Calculated properties

According to r2SCAN+rVV10 with HSE06 band edges, the As vacancy in CaAl2Si2-type BaMg₂As₂ (remark: further charges may be stable) has a (2+/+) defect level above the top of the valence band of 0.43 eV, a (2+/+) defect level below the bottom of the conduction band of 1.24 eV, a (+/0) defect level above the top of the valence band of 1.64 eV and a (+/0) defect level below the bottom of the conduction band of 0.03 eV.
According to DFT-HSE06, Hf on Si's site next to interstitial Na in alpha-quartz SiO2 in P3221 (remark: the host may rearrange around Hf_Si–Na_i(-1)) has a (+/-) defect level above the top of the valence band of 6.32 eV and a (+/-) defect level below the bottom of the conduction band of 1.46 eV.
At the DD-RSH-CAM level, Al on Mg's site in BaMg5Bi4 in P-3m1 (site 2d at 1/3 2/3 0.2) shows a (+/0) defect level above the top of the valence band of 0.56 eV and a (+/0) defect level below the bottom of the conduction band of 0.00 eV.
According to r2SCAN with HSE06 band edges, a Sn-on-In substitution in Ba₂In₂O₅ (barium indium oxide) in Ima2 (4a site at (0, 0, 0.5)) (remark: further charges may be stable) has a (+/0) defect level above the top of the valence band of 2.17 eV and a (+/0) defect level below the bottom of the conduction band of 0.02 eV.
At the DFT-HSE06 level, a Cl-on-O substitution in K₄B₁₀O₁₅(OH)₄ in C2/c (crystallographic site 8f, atomic coordinates (0.02, 0.21, 0.63)) shows a (+/-) defect level above the top of the valence band of 4.86 eV and a (+/-) defect level below the bottom of the conduction band of 2.15 eV.
According to DFT-HSE06, the Ba vacancy in Ba-Ca-Bi compound Ba₂CaBi₂ in Cmc2₁ (4a site at (0, 0.04, 0)) (remark: further charges may be stable) has a (2+/2-) defect level above the top of the valence band of 0.37 eV and a (2+/2-) defect level below the bottom of the conduction band of 0.99 eV.
According to r2SCAN+rVV10 with HSE06 band edges, a native Y interstitial in Y₂Se₃ (yttrium selenide) in Fddd (remark: further charges may be stable) has a (3+/2+) defect level above the top of the valence band of 1.78 eV, a (3+/2+) defect level below the bottom of the conduction band of 0.29 eV, a (2+/+) defect level above the top of the valence band of 1.98 eV, a (2+/+) defect level below the bottom of the conduction band of 0.10 eV, a (+/0) defect level above the top of the valence band of 2.05 eV and a (+/0) defect level below the bottom of the conduction band of 0.03 eV.
At the DFT-HSE06 level, antisite Se on the Si sublattice in La₃AgSiSe₇ in P6₃ shows a (2+/+) defect level above the top of the valence band of 0.28 eV, a (2+/+) defect level below the bottom of the conduction band of 2.08 eV, a (+/0) defect level above the top of the valence band of 0.65 eV, a (+/0) defect level below the bottom of the conduction band of 1.70 eV, a (0/-) defect level above the top of the valence band of 1.55 eV and a (0/-) defect level below the bottom of the conduction band of 0.81 eV.
According to r2SCAN with HSE06 band edges, a native N interstitial in spinel Sn₃N₄ in Fd-3m (remark: further charges may be stable) has a (3+/2+) defect level above the top of the valence band of 0.77 eV, a (3+/2+) defect level below the bottom of the conduction band of 0.86 eV, a (2+/+) defect level above the top of the valence band of 1.05 eV and a (2+/+) defect level below the bottom of the conduction band of 0.58 eV.
At the r2SCAN with HSE06 band edges level, a native Ag interstitial in chalcopyrite AgGaS₂ shows a (+/0) defect level above the top of the valence band of 2.22 eV and a (+/0) defect level below the bottom of the conduction band of 0.03 eV.
At the r2SCAN+rVV10 with HSE06 band edges level, a C-on-P substitution in Sr₃In₂P₄ (strontium indium phosphide) in Pnnm (4g site at (0.24, 0.57, 0)) shows a (0/-) defect level above the top of the valence band of 0.69 eV and a (0/-) defect level below the bottom of the conduction band of 0.63 eV.
At the r2SCAN+rVV10 with HSE06 band edges level, a Si-on-Al substitution in AgCuAl₂Te₄ (silver copper aluminum telluride) in I-4 (Wyckoff position 2b at (0, 0, 0.5)) (remark: further charges may be stable) shows a (+/-) defect level above the top of the valence band of 1.34 eV and a (+/-) defect level below the bottom of the conduction band of 0.78 eV.
According to DFT-HSE06, a N-on-O substitution in scheelite HfGeO₄ (remark: further charges may be stable) has a (0/-) defect level above the top of the valence band of 2.33 eV and a (0/-) defect level below the bottom of the conduction band of 3.92 eV.
At the DFT-HSE06 level, a Na-on-Sr substitution in Sr(OH)₂ in Pnma (remark: further charges may be stable) shows a (0/-) defect level above the top of the valence band of 0.79 eV and a (0/-) defect level below the bottom of the conduction band of 5.13 eV.
According to r2SCAN+rVV10 with HSE06 band edges, O on F's site in Ge3F8 in P21/c (site 4e at 0.02 0.56 0.36) has a (0/-) defect level above the top of the valence band of 2.38 eV and a (0/-) defect level below the bottom of the conduction band of 3.50 eV.
According to r2SCAN with HSE06 band edges, Sb on Si's site in diamond cubic Si in Fd-3m (remark: further charges may be stable) has a (+/0) defect level above the top of the valence band of 1.12 eV and a (+/0) defect level below the bottom of the conduction band of 0.03 eV. In experiments on Si (Fd-3m), the defect level above the valence band is 1.07 eV (for Sb, donor) and the defect level below the conduction band is 0.039 eV (for Sb, donor, Si site).